1. tetragonal Zn$_2$SeO (No. 115): DFT (PBE) (remark: doubtful: the cell and its end members may not have kept one structure) ZnSe–ZnO mixing energy (F-43m endmembers as reference) 160.4 meV atom⁻¹
2. cubic Zn$_4$SeO$_3$ (No. 215): rSCAN (remark: doubtful: it includes the strain energy of another functional's geometry) ZnSe–ZnO mixing energy (F-43m endmembers as reference) 147.1 meV atom⁻¹